First-principles data

At the HISS level, a (001)-oriented surface of Ni3 Pt4 Ta2 (space group C2/m, no. 12) (15.1 Å film) shows a computed energy band gap of 0.00 eV.
According to HSE06, a (010)-oriented surface of Fe1 Li1 O6 Pb2 (space group C2/c, no. 15) (7.9 Å film) (remark: not the ground state; doubtful) has a computed energy band gap of 0.50 eV.
At the HSE06 level, Ir1 Rh1 (space group Pmmn, no. 59) shows a computed energy band gap of 0.00 eV.
According to HSE06, a (100)-oriented surface of Ag2 Ge1 Mg1 O4 (space group I4̄, no. 82) (7.5 Å film) has a computed energy band gap of 2.09 eV.
At the GW (G₀W₀@r2SCAN) level, Li₂SeO₄ (lithium selenate) (space group P4₁22, no. 91) shows a computed energy band gap of 4.81 eV.
At the AM05 level, Sc3RuPd2 (space group P4/mmm) shows a computed energy band gap of 0.00 eV.
At the TASK level, changchengite (IrBiS) shows a computed energy band gap of 1.14 eV.
According to HSE06, a (010)-oriented surface of Cu1 La3 Pt1 (space group C2/m, no. 12) (4.0 Å film) has a computed energy band gap of 0.00 eV.
According to rVV10, a (100)-oriented surface of Co1 Ni1 Zr2 (space group P2₁/m, no. 11) (9.8 Å film) has a computed energy band gap of 0.00 eV.
According to HSE06, a (101)-oriented surface of Co1 P1 Sr1 Zn1 (space group P4/nmm, no. 129) (3.5 Å film) has a computed energy band gap of 0.00 eV.
At the HSE06+D3(BJ) level, As1 Se3 Sn1 (space group R3m, no. 160) shows a computed energy band gap of 0.00 eV.
At the HISS level, Mg₃V₂O₈ (magnesium orthovanadate) (space group R3̄m, no. 166) shows a computed energy band gap of 6.00 eV. Measurements on Mg3V2O8 (Cmce) find an optical gap of 3.85 eV (fundamental absorption boundary, optical absorption).
At the PBEsol level, a (101̄0)-oriented surface of Ni4 Sc3 Y1 (space group R3̄m, no. 166) (5.1 Å film) shows a computed energy band gap of 0.00 eV.
According to LDA (VWN), a (010)-oriented surface of Al4 Mo1 Ru1 (space group Cmmm, no. 65) (4.2 Å film) has a computed energy band gap of 0.00 eV.
According to WC, K1 S1 Sc1 Te1 (space group C2/m, no. 12) has a computed energy band gap of 0.68 eV.
According to r2SCAN, Ba4 I4 Po1 (space group C2/m, no. 12) has a computed energy band gap of 0.00 eV.
At the LDA level, a (010)-oriented surface of La1 O2 (space group Amm2, no. 38) (3.7 Å film) shows a computed energy band gap of 2.50 eV.
At the HSE12s level, the (110) surface of MgY2Se3 (space group I4/mmm) (11.2 Å film) shows a computed energy band gap of 0.00 eV.
At the rev-vdW-DF2 level, a (001)-oriented surface of Al2 Ba1 Pt1 (space group Cmcm, no. 63) (3.7 Å film) shows a computed energy band gap of 0.00 eV.
At the LDA level, Hf2NbC3 (space group I4/mmm) shows a computed energy band gap of 0.00 eV.
At the PBEsol level, N5 Sc4 Zr1 (space group Immm, no. 71) shows a computed energy band gap of 0.00 eV.
At the HSE06 level, Bi1 Ca1 (space group P4/mmm, no. 123) shows a computed energy band gap of 0.00 eV.
At the LDA level, a sheet of HfTe (space group P4/nmm) (2 layers) shows a computed energy band gap of 0.00 eV.
According to HSE06, a (100)-oriented surface of Au1 Sn1 (space group Pnma, no. 62) (4.3 Å film) has a computed energy band gap of 0.00 eV. When bulk Au1 Sn1 (B8_1, P63/mmc) is measured, the band gap is 0 eV (a metal, no gap).
According to HSE06, a (100)-oriented surface of Ca2 Ga1 Pd2 (space group C2/c, no. 15) (9.5 Å film) has a computed energy band gap of 0.00 eV.
At the HSE06 level, a (010)-oriented surface of In3 La3 Rh2 (space group C2/m, no. 12) (4.8 Å film) shows a computed energy band gap of 0.00 eV.
According to HSE06, a (112̄0)-oriented surface of ordered Sn₀.₄Ge₀.₆Se₀.₄Te₀.₆ (space group R3m, no. 160) (4.2 Å film) has a computed energy band gap of 1.41 eV.
At the HSE06 level, Ge1 Sb1 Y2 (space group Cmcm, no. 63) shows a computed energy band gap of 0.00 eV.
At the GW (G₀W₀@PBE) level, the (100) surface of K2MgGeS4 (space group C2) (7.1 Å film) shows a computed energy band gap of 5.14 eV.
According to HSE06, a (110)-oriented surface of Te1 Zr3 (space group P4/mmm, no. 123) (5.2 Å film) has a computed energy band gap of 0.00 eV.
At the HSE12 level, the (10-10) surface of LuIrSn (space group P-62m) (19.3 Å film) shows a computed energy band gap of 0.00 eV.
According to PBEsol+DMFT, a (010)-oriented surface of Ag2 Cr2 S6 Sb1 (space group C2/m, no. 12) (16.1 Å film) has a computed energy band gap of 0.00 eV.